DFT results

gaseous NH3⁺, doublet, cation of: ammonia
functional: ωB97X-D3(BJ)
zero-point energy: 0.892 eV

Si (space group Fd-3m), in shear on (001) along [110], other stresses relaxed
functional: DFT (r2SCAN)
strain energy (at 1.4% shear strain): 1.0 meV/atom
strain energy (at 3.5% shear strain): 6.3 meV/atom
strain energy (at 7% shear strain): 25.3 meV/atom
strain energy (at 10.5% shear strain): 56.6 meV/atom
strain energy (at 14% shear strain): 99.4 meV/atom
strain energy (at 17.5% shear strain): 152.6 meV/atom

gas-phase reaction Sc(iPr-fmd)3 → Sc(iPr-fmd)2 + iPr-fmd, iPr-fmd: N,N'-diisopropylformamidinato
functional: a collision-limit estimate on PBE0-D3(BJ)
remark: not checked against measurements
log10 of an upper bound on the high-pressure rate constant in s⁻¹ (200 °C): -27.6
log10 of an upper bound on the high-pressure rate constant in s⁻¹ (300 °C): -18.7
log10 of an upper bound on the high-pressure rate constant in s⁻¹ (400 °C): -12.5

[Bi(SO4)(H2O)6]+ (solvent: water), capped trigonal prismatic, singlet, ligand bound by 1 sulfuryl O; ligand, in any protonation state: sulfate
functional: B3LYP-D4/C-PCM with no outer waters
bond length from Bi to the ligand's sulfuryl O: 2.311 Å
shortest bond length from Bi to water: 2.425 Å
longest bond length from Bi to water: 2.608 Å

the reaction Ir(EtCp)(chd)* + O* → Ir(cyclo[CH2CHCHCHCHCH])(EtCp)* + OH* on Ir(211), chd: 1,3-cyclohexadiene
functional: harmonic transition-state theory on rev-vdW-DF2
remark: this method missed its lab check on barriers; a much lower path may exist
log10 of the forward rate constant in s⁻¹ (200 °C, per site at unit coverages): -6.1
log10 of the forward rate constant in s⁻¹ (300 °C, per site at unit coverages): -2.9
log10 of the forward rate constant in s⁻¹ (400 °C, per site at unit coverages): -0.6
log10 of the backward rate constant in s⁻¹ (300 °C, per site at unit coverages): -11.5

reaction Ni(tmeda)Cl2* + SiCl3* → Ni(tmeda)Cl* + SiCl4* on Si-terminated NiSi2(111), tmeda: tetramethylethylenediamine
functional: optB88-vdW//rev-vdW-DF2
remark: the same calculation in rev-vdW-DF2 missed its lab check; close to its periodic image, so may depend on the cell's size; the path may rise further; only an estimate, as no saddle converged
activation barrier from the separately adsorbed reactants: 0.53 eV

process e⁻ + RuBr2(CO)4 → RuBr2(CO)3⁻ + CO (DEA, gas phase)
functional: ωB97M-V//ωB97X-D3(BJ)
remark: not checked against measurements
thermochemical threshold energy at 0 K: -1.58 eV

GaSb (space group F-43m), intrinsic stacking fault on (111), with 2×10²⁰ free electrons per cm³
functional: LDA on r2SCAN geometries
remark: not checked against measurements
fault energy: 48.1 mJ/m²